First-principles data

In2Cu5Ir5 in P2/m, 1 + 1 superlattice by MACE-MPA-0 (machine-learned potential) => modulus of rigidity (Hill average) 45.74 GPa, aggregate Young's modulus Y (VRH) 125.5 GPa, ν (Hill average) 0.372, longitudinal wave speed cL in a polycrystal 3.973 km s⁻¹, polycrystalline transverse sound velocity 1.796 km s⁻¹, θD from the mean sound velocity 246.0 K
PdPbSe in Pca21 by MACE-MPA-0 (machine-learned potential) => V/N 23 Å³ per atom
ZnCdTi₂O₆ (zinc cadmium titanium oxide) in No. 146, (2+2) SL by MACE-MPA-0+D3(BJ) (machine-learned potential) => formation energy -2.5 eV/atom
CdHgP₄ (cadmium mercury phosphide) in No. 22 by PBEsol => V/N 22 Å³ per atom
Sr₂Cu₂AlGaN₂ in No. 99, (1+1) SL by PBEsol => V/N 17 Å³ per atom
Mo2CoNi in I4/mmm by PBEsol => formation energy 0.0 eV/atom
intermetallic Ta₅Ru in No. 65 by r2SCAN => calculated density 16.28 g/cc, average nearest-neighbor distance 2.780 Å, cell length a 4.579 Å, b 9.832 Å, lattice parameter c 4.558 Å, average bond length from Ta to its 8 closest atoms 2.817 Å
Rb₂SrCaAsP in No. 25, (1+1) SL by r2SCAN => average bond length from P to its 4 closest atoms 2.984 Å
intermetallic Pd₂AlSn in No. 26, (1+1) SL by MACE-MPA-0 (machine-learned potential) => θD from the mean sound velocity 252.4 K
intermetallic Sc₂HfTl in No. 123 by TPSS => near-Fermi-level density of states (DOS, window half-width ≈ 0.4 eV) 1.024 states/eV per atom
intermetallic ScNi₄Zn in No. 216 by mBEEF => near-Fermi-level density of states (DOS, window half-width ≈ 0.4 eV) 0.661 states/eV per atom
Rb₂HfF₄Br₂ in No. 12 by PBEsol => me* 2.16 m_e
Sb2SSe2, sheet, two layers, parallel, Se over Se by r2SCAN+D3(BJ) => theoretical minimum vertical band gap 0.719 eV
intermetallic NbNi in No. 51 by r2SCAN => calculated density 8.968 g/cc, average nearest-neighbor distance 2.619 Å, cell length a 4.372 Å, b 2.692 Å, lattice parameter c 4.769 Å, average bond length from Ni to its 12 closest atoms 2.696 Å
Hf₂V₂FeRuNi₂ in No. 25, (2+2) SL by r2SCAN => calculated density 10.86 g/cc, average nearest-neighbor distance 2.539 Å, cell length a 2.952 Å, b 11.80 Å, lattice parameter c 6.438 Å, average bond length from Ru to its 13 closest atoms 2.773 Å
Eu2Ir3Pt in R-3m by LDA (VWN) => near-Fermi-level density of states (DOS, window half-width ≈ 0.4 eV) 2.447 states/eV per atom, spin polarization ratio near the Fermi energy 76.31 %, highest spin moment of any atom 6.554 μB